Crystal & Symmetry & System & Method & Remark & Result & experiment \\
\hline
Mo$_{3}$S$_{8}$W & Pmm2 & under biaxial strain of +2% in the (010) plane & GFN1-xTB (tight binding) & doubtful: it relaxed to a cell whose proportions differ from the given one's by over 8% & hole mass (harmonic mean over directions) 0.870 m_e; energy relative to the unstrained cell 8.476 meV/atom; mean in-plane stress, positive in tension 3.737 GPa & - \\
Cd6SeSTe4 & P3 & +2.4% uniaxial strain along [1-100] & r2SCAN & - & hole mass (harmonic mean over directions) 0.263 m_e; energy relative to the unstrained cell 2.126 meV/atom; uniaxial stress, positive in tension 0.924 GPa & - \\
sodium antimonate (NaSbO$_{3}$) & Cmcm & - & r2SCAN & doubtful & hole mass (harmonic mean over directions) 1.429 m_e & - \\
Al5P2As2Sb & Imm2 & - & WC & doubtful & hole mass (harmonic mean over directions) 0.392 m_e & - \\
GeN$_{8}$Si$_{5}$ & Pm & +1% uniaxial deformation along [010] & GFN1-xTB (tight binding) & - & hole mass (harmonic mean over directions) 1.817 m_e; energy relative to the unstrained cell 1.127 meV/atom; uniaxial stress, positive in tension 3.092 GPa & - \\
Al$_{2}$O$_{6}$ScY & P4/mmm & - & r2SCAN & - & hole mass (harmonic mean over directions) 0.723 m_e & - \\
BaHf$_{2}$O$_{6}$Sn & Pmm2 & under biaxial strain of +0.8% in the (001) plane & GLLB-SC & doubtful & hole mass (harmonic mean over directions) 2.147 m_e & - \\
Se$_{8}$Si$_{3}$Sn & P$\bar{4}$ & - & PBEsol & doubtful & hole mass (harmonic mean over directions) 0.478 m_e & - \\
magnesium germanium arsenide (MgGeAs$_{2}$) & Pna2$_{1}$ & - & vdW-DF-cx & - & hole mass (harmonic mean over directions) 0.154 m_e & - \\
HfZrN2Br2 & - & sheet & r2SCAN & - & hole mass (harmonic mean over directions) 1.471 m_e & - \\
AlInN$_{3}$Y & I4mm & - & mBJ & doubtful & hole mass (harmonic mean over directions) 0.436 m_e & - \\
4H-silicon carbide & - & under biaxial strain of +2% in the (11$\bar{2}$0) plane & PBE & - & hole mass (harmonic mean over directions) 0.641 m_e; energy relative to the unstrained cell 13.48 meV/atom; mean in-plane stress, positive in tension 10.07 GPa & unstrained SiC (4H, P63mc): hole mass = 1 m_e (300 K) \\
In$_{2}$SSe & R3m & - & LDA & - & hole mass (harmonic mean over directions) 0.129 m_e & - \\
CaO$_{6}$SrTi$_{2}$ & Pmm2 & under biaxial strain of -0.5% in the (001) plane & PBE & doubtful & hole mass (harmonic mean over directions) 1.366 m_e & - \\
Ga2BP3 & Imm2 & -3% biaxial strain in the (001) plane & RPBE & - & hole mass (harmonic mean over directions) 0.253 m_e & - \\
CoSiV & F$\bar{4}$3m & under biaxial strain of -2% in the (001) plane & r2SCAN & - & hole mass (harmonic mean over directions) 0.675 m_e & - \\
Sn4S5Se3 & Cm & - & PBE & doubtful & hole mass (harmonic mean over directions) 0.682 m_e & - \\
Mg$_{4}$O$_{8}$SiSn & F$\bar{4}$3m & under biaxial strain of +3% in the (001) plane & LDA & doubtful & hole mass (harmonic mean over directions) 3.136 m_e & - \\
SiSn & P3m1 & -1.5% (0001) biaxial strain, out-of-plane dimension fixed & LDA & - & hole mass (harmonic mean over directions) 0.160 m_e; energy relative to the unstrained cell 6.418 meV/atom; mean in-plane stress, positive in tension -2.748 GPa & - \\
ZrGeO4 & I-4m2 & - & PBEsol+D3(BJ)-ATM & doubtful & hole mass (harmonic mean over directions) 5.072 m_e & - \\
AgAlF$_{5}$K & Pmmm & under +3.38% shear between [001] and [100] & PBE+D3 & doubtful & hole mass (harmonic mean over directions) 5.258 m_e & - \\
Ge$_{2}$SeTe & P3m1 & - & PBEsol & doubtful & hole mass (harmonic mean over directions) 0.092 m_e & - \\
Sr3HfTi2O9 & P4/mmm & at 16 GPa & r2SCAN & doubtful & hole mass (harmonic mean over directions) 1.185 m_e & - \\
BaO$_{6}$Sc$_{2}$Ti & Imm2 & - & PBE & - & hole mass (harmonic mean over directions) 1.714 m_e & - \\
Lu2ScInN4 & I-4m2 & - & PBEsol & - & hole mass (harmonic mean over directions) 0.342 m_e; shear modulus (Hill average) 129.6 GPa; Young's modulus (Hill average) 315.9 GPa; elastic constant C11 354.2 GPa; elastic constant C12 96.19 GPa & - \\
BaAl2HfO6 & R32 & - & r2SCAN & - & hole mass (harmonic mean over directions) 1.064 m_e & - \\
BrH$_{5}$K$_{2}$Os & I4mm & - & RPBE & not the ground state & hole mass (harmonic mean over directions) 1.495 m_e; largest spin moment on one atom 1.103 μB & - \\
PZT 50/50 (Pb$_{2}$ZrTiO$_{6}$) & Pmm2 & under biaxial strain of -1.2% in the (010) plane & PBE & doubtful & hole mass (harmonic mean over directions) 0.575 m_e & - \\
AgNa$_{7}$O$_{4}$ & R$\bar{3}$m & - & PBEsol & doubtful & hole mass (harmonic mean over directions) 3.937 m_e & - \\
GaAlN2 & R3m & - & LDA & - & hole mass (harmonic mean over directions) 0.519 m_e & - \\
Pb4SSe2Te & Pmm2 & - & r2SCAN & doubtful & hole mass (harmonic mean over directions) 0.120 m_e & - \\
ZrHfO4 & Pnc2 & - & PBEsol & doubtful & hole mass (harmonic mean over directions) 2.390 m_e & - \\